DFT results

InSb-I, Se_Sb defect | HSE06 + a hydrogenic model with r²SCAN's band mass (remark: an unsure finite-size correction; spin-orbit coupling matters here, and is left out; this method missed its lab check) | (+1/0) thermodynamic transition level above the valence band edge: 0.36 eV | donor ionization energy (+1/0): 0.00 eV
rutile TiO2 with 2 Ti replaced by Ga and 1 oxygen vacancy in a supercell of 8 formula units, fully strained (110) epilayer on MoO2, lowest-energy configuration sampled, SG P1, axes as in ideal rutile, a ≤ b | r²SCAN+rVV10 (remark: not checked against measurements; for one orientation of the dopants; the film keeps a shear from its dopants' order) | a-axis lattice constant: 4.755 Å | cell length b: 4.766 Å | unit cell parameter c: 2.781 Å
gaseous V(iPr)Cl3, name: trichloro(isopropyl)vanadium | ωB97M-V//ωB97X-D3(BJ) (remark: not checked against measurements; unsure, as CCSD(T) disagrees) | IP_vert: 8.81 eV | adiabatic ionization energy (AIE) including structural rearrangement of the cation: 8.12 eV
Sc(Me-amd)Cp2 adsorbed on Al/Sc-terminated Al3Sc(111) precovered with 2.0 Me-amd per nm², 2.03 nm² cell, Me-amd: N,N'-dimethylacetamidinate | rev-vdW-DF2 | longest intra-adsorbate Sc-N bond length: 2.19 Å | longest intra-adsorbate C-N bond length: 1.44 Å | longest intra-adsorbate Sc-C bond length: 2.60 Å | longest C–C bond in the adsorbed species: 1.51 Å
CH3CH2O on the (111) surface of iridium precovered with 7.8 CO species per nm², surface cell area 1.03 nm² | r²SCAN+rVV10//rev-vdW-DF2 (remark: the same calculation in rev-vdW-DF2 missed its lab check on clean surfaces) | energy of formation from CH4(g), H2O(g) and H2(g): 1.69 eV | weakening of adsorption relative to the clean surface (positive if weaker): 0.21 eV
(101)-oriented alpha-cristobalite SiO2 with 4.9 Q3 Si-OH surface sites per nm², band of the O-H stretch of weakly hydrogen-bonded OH bonded to Si (the higher in wavenumber of 2 such; one mode per cell) at the reacting site before the step O-HfI3* + H2O → O-HfI2(OH)* + HI (earlier: HfI4 binds at O-H and loses I as HI), cell area 1.6 nm² | rev-vdW-DF2 (remark: such values missed their lab check in r2SCAN+rVV10) | harmonic vibrational wavenumber ν̃: 3645 cm^-1
zinc-blende SiGe [F-43m], W_i defect, an ordered alloy, charge +1, spin 1/2, about C3v symmetry, nucleus: Si with 4 Ge at 2.39 to 2.41 Å, 4.6 Å from the atom with the most spin, mean of 6 alike | r²SCAN on HSE06 geometries (remark: sensitive to the k-mesh; the isotropic part lacks core polarization) | ²⁹Si isotropic hyperfine coupling constant: 3.11 MHz | anisotropic part b of the silicon-29 hyperfine interaction (where A∥ = a + 2b): 0.29 MHz
a free-standing (101) film of 8 cation layers cut from polar orthorhombic (Pca21) HfO2, polar axis c, 1×2 cell, with 3 × (F⁻ added on the positive face and O replaced by F on the negative face) per 73 Å² cell | LDA on r²SCAN+rVV10 geometries (remark: not checked against measurements; includes the effect of the field from its faces' net charge; the bare film is only metastable) | reaction energy ΔEr of the bare film with HF, releasing H2O, per pair of charges placed on the faces (negative if exothermic): -3.521 eV
wurtzite AlN [P63mc], Os on Al's site, charge 0, spin 1/2, about Cs symmetry, nucleus: Al with 4 N at 1.88 to 1.90 Å, 3.15 Å from the atom with the most spin, mean of 2 alike | DD-PBE0 on HSE06 geometries (remark: the isotropic part lacks core polarization) | ²⁷Al Fermi contact coupling A_iso: 18.6 MHz | ²⁷Al anisotropic hyperfine constant b (A∥ = a + 2b): 1.08 MHz
SiIN(C(CH3)(NCH(CH3)2))(CH(CH3)2)* on Co/Si-terminated CoSi2(110) | RPBE//rev-vdW-DF2 (remark: the same calculation in rev-vdW-DF2 missed its lab check) | ΔEf (references: CH4(g), NH3(g), SiH4(g), HI(g), H2(g)): 7.97 eV
diamond cubic Si [Fd-3m], S_Si–Au_Si pair, charge 0, spin 1/2, about Cs symmetry, nucleus: Au with 3 Si at 2.35 to 2.38 Å and 1 S at 2.77 Å, part of the defect and with the most spin | HSE (remark: transition-metal guests' couplings missed their lab check; the orbital term is left out, and may be large) | isotropic hyperfine parameter a for ¹⁹⁷Au: -45.0 MHz | dipolar part T of the ¹⁹⁷Au hyperfine coupling (A∥ = a_iso + 2T): 20.7 MHz
the aqueous oxidation of the Cd-Te bond of Cd(OH)(H2O)2-TeH (a cluster model of CdTe) by Br2, 3 further explicit waters, etchant at 1 mol/L, multistep oxidation | PBE0-D3(BJ)/SMD//B3LYP-D4 (remark: this method missed its lab check; no saddle was found, so a constrained structure stands in for it; in ωB97M-V/SMD it lies below a neighboring minimum, so is no barrier from that side; a structure keeps a stray imaginary mode; includes the metal's uptake of water; the metal may hold too few waters) | Gibbs energy change from the separated reactants to transition state 2 (Br–Br bond scission) at 25 °C: -96.2 kJ mol⁻¹
S diffusion along the (20-21)[1-210] symmetric tilt grain boundary in hcp Ru | GGA-PBEsol (remark: the same calculation in r2SCAN missed its lab check) | energy barrier for migration along [1-210] of the pair formed by S on a Ru site and a Ru vacancy: 1.79 eV | energy barrier for migration along [10-1-4] of the pair formed by S on a Ru site and a Ru vacancy: 3.58 eV | sulfur interstitial or interstitialcy migration barrier in the [1-210] direction: 1.26 eV | sulfur interstitial or interstitialcy migration barrier in the [10-1-4] direction: 3.47 eV
Ti5Si3 [P63/mcm], Mn5Si3-type structure, in shear on (01-10) along [0001], other stresses relaxed | RPBE (remark: the same calculation in r2SCAN missed its lab check) | ideal shear strength τ_max (first peak of true stress vs. strain): 16.1 GPa
Zr at the Ru(0001)/TiN(111) coincidence interface with Ti-terminated TiN, substituting at the Ru site of greatest compression, areal density one solute per 1.01 nm², 16:13 cell matching, rotation angle 13.9°, TiN in-plane strains of 0.3% and 0.3% | r²SCAN (remark: not checked against measurements; an idealized interface, with no sites tried inside the TiN) | energy of the segregated solute minus that of the solute on a substitutional site in bulk Ru: -0.08 eV
amorphous oxide of Ga and Zn in the atomic ratio 1:5, Zn atom (bonded to 4 O; 3.55 Å from the defect) at an O vacancy (charge 0; the missing O was bonded to 4 Zn; nearest metals Zn at 1.5 Å, Zn at 1.8 Å, Zn at 1.9 Å, Zn at 2.5 Å and Zn at 3.3 Å) | r²SCAN (remark: not checked against measurements; a learned potential made the glass; with the core hole its sign may differ) | initial-state ΔBE(Zn 1s) vs. the Zn mean in the defect-free film: -0.16 eV | initial-state chemical shift of the Zn 1s XPS binding energy from the same atom's defect-free value: -0.01 eV
CH3 adsorption on CoSi(100) terminated by both Co and Si, bearing 6.8 preadsorbed CH3 per nm², surface cell area 1.17 nm² | RPBE//rev-vdW-DF2 (remark: the same calculation in rev-vdW-DF2 missed its lab check on clean surfaces; the layer rearranges into a higher form than its reference, and a lower one may exist) | ΔE_ads (negative for stable adsorption): -0.83 eV | weakening of adsorption relative to the clean surface (positive if weaker): 0.95 eV
amorphous mixed oxide of indium, gallium and zinc in the atomic proportions 1:4:1, O atom (bonded to 3 Ga and 1 Zn; to 3 Ga without the defect; 3.20 Å from the defect) at an O vacancy holding two H (charge +2; as one H on metal and a hydroxyl; the missing O was bonded to 1 In, 1 Ga and 1 Zn; nearest metals Ga at 2.1 Å, Zn at 2.2 Å, In at 2.7 Å, Ga at 2.8 Å and Zn at 3.1 Å) | LAK on r²SCAN geometries (remark: such values missed their lab check; a learned potential made the glass) | NQCC C_Q for ¹⁷O: -2.54 MHz
gas-phase formation of RhH3F3 and HF from RhH2F4 and H2 by protonolysis | r²SCAN-D4//ωB97X-D3(BJ) (remark: the same calculation in ωB97M-V missed its lab check on transition metals' reaction enthalpies; a species has a lower, rearranged form; a species is a high-lying quartet, not what would really form) | ΔH_rxn at 298 K: -120.8 kJ mol⁻¹
the reaction SiH4* → SiH3* + H* on Mo(110) precovered with 1.7 acac per nm², 1.75 nm² cell, acac: acetylacetonate | rev-vdW-DF2 (remark: not checked against measurements; the layer rearranges into a higher form than its reference, and a lower one may exist; an adsorbed state may be short-lived; it may split as it lands; the search may have missed a lower arrangement of the layer) | reaction energy with each species adsorbed separately: -0.62 eV
rhombohedral LaAlO3 [R-3c], N on O's site next to a vacancy of O, in its lowest form at each charge | DD-r²SCAN (remark: its two charges lie on unlike sites or axes; not checked against measurements) | (+1/0) thermodynamic transition level above the valence band edge: 4.22 eV
zinc-blende GaAs [F-43m], F_As defect, μ_tot(q = +1) = 1 μB, μ_tot(q = 0) = 0 μB | DD-r²SCAN (remark: one charge is never the lowest (negative U); it has rearranged away from the named sites; one vibration describes it poorly; from an extrapolated curve; such values missed their lab check) | Huang-Rhys parameter for charge state +1, from the relaxed geometry of charge state 0: 70
monoclinic ZrO2, Sr_Zr–Nb_Zr pair, minimum-energy configuration at every charge state | HSE (remark: the supercell may bias an open shell's anisotropy; not checked against measurements) | slope of defect formation energy vs. (001) biaxial tensile strain, charge state -2, Fermi level at VBM: -291 meV/% | first derivative of the defect formation energy with respect to tensile strain, [100] uniaxial stress, q = -2, Fermi level pinned at the top of the valence band: -134 meV/%
otherwise clean Si0.75Ge0.25(001)-2×1, band of the Si-Cl stretch of Cl bonded to Si (one mode per cell) at the reacting site before the step Cl* + H* → HCl(g) (at neighbouring atoms of two dimers in one row (Si-Cl and Si-H)), cell area 2.4 nm² | r²SCAN+rVV10 (remark: not checked against measurements) | IR intensity per cell with the field normal to the surface: 26 km/mol
(111)-oriented TiN with one NH on every N site of the next growth layer, adsorbed product of the step N-H* + SiH3(NiPr2) → N-SiH3* + HNiPr2, adsorbed at an areal density of 1.08/nm² | r²SCAN on r²SCAN+rVV10 geometries (remark: an idealized termination; the product may have lower forms) | Φ_(surface+adsorbate): 3.04 eV
GaP (F-43m) with Ge replacing 1.56% of the P atoms (3.9×10²⁰ cm⁻³), neutral dopants in a periodic supercell, undoped r2SCAN lattice parameters, without SOC | TASK on r²SCAN geometries (remark: the same calculation in HSE06 missed its lab check) | calculated change in Eg with doping (host-like valence edge to host-like conduction edge): -0.139 eV
SiO2/Si3N4, added Si atom (bonded to 3 N at 1.76 to 1.79 Å and 1 Si at 2.40 Å; 6.6 Å into the amorphous Si3N4 from the interface) at interstitial Si (charge 0; 6.6 Å into the amorphous Si3N4 from the interface) in a stack | PBEsol ΔSCF on HSE06 geometries (remark: atoms' shifts narrowly missed their lab check; one small model of the interface; includes a wider rearrangement of the stack; a bond of the stack has broken; the frozen core made Si's shifts 12% too large in test molecules) | Si 2p chemical shift from the average binding energy in the bulk-like region of the amorphous Si3N4 in the absence of the defect: -1.28 eV | Si 2p initial-state shift with respect to the average binding energy in the interior of the amorphous Si3N4 without the defect: -1.03 eV | screening contribution to the Si 2p binding-energy shift with respect to the average inside the a-Si3N4 without the defect: -0.25 eV
amorphous In-Ga oxide (In:Ga = 2:1), O atom (bonded to 3 In; 2.72 Å from the defect) at interstitial H (charge +1; as a hydroxyl; nearest metals Ga at 2.4 Å, In at 2.6 Å, Ga at 2.7 Å, In at 2.7 Å and Ga at 2.8 Å) | HSE06 on r²SCAN geometries (remark: such values missed their lab check; a learned potential made the glass) | NQCC C_Q for ¹⁷O: 2.62 MHz
wurtzite GaN [P63mc], P on N's site next to a vacancy of N, net spin 1 μB at charge 0 and 0 μB at charge -1 | HISS (remark: such barriers missed their lab check, and real ones can be far lower) | classical barrier to electron trapping by the defect in charge state 0, from configuration-coordinate curves: 0.00 eV | activation barrier for capture of an electron at charge 0, Marcus model: 0.00 eV | Marcus-theory energy barrier to hole capture, initial charge -1: 1.96 eV
threefold-coordinated N with a dangling bond (bonded to three Ga) near the HfO2/GaN(0001) interface, 1.2 Å into the GaN from interface 2, the N face, (000-1), of GaN against HfO2, total charge 0, reaction: N• + H2 → N-H + H | HISS (remark: one path at one site in one model; the released atom ends up bonded, not free; the products have a lower arrangement; not checked against measurements) | reverse reaction barrier: 2.64 eV | energy of reaction (final minus initial state): -2.31 eV
amorphous In-Ga oxide (In:Ga = 1:5), Ga atom (bonded to 4 O at 1.81 to 1.88 Å) (the higher in coupling of 2 such), defect-free, quenched sample 8 | r²SCAN with semicore states (remark: such values missed their lab check; a learned potential made the glass) | NQCC C_Q for Ga-71: 18.8 MHz
orthorhombic antipolar HfO2 (space group No. 61, Pbca) containing magnesium on 3.12% of its cation sites and charge-balancing oxygen vacancies on 1.56% of its O sites, coherent with the (001) plane of the polar phase at +2% biaxial strain, in its own most stable orientation, one SQS supercell (Hf31MgO63) | DFT-LDA (remark: not checked against measurements) | ΔE relative to the polar Pca2_1 film: -27.8 meV per formula unit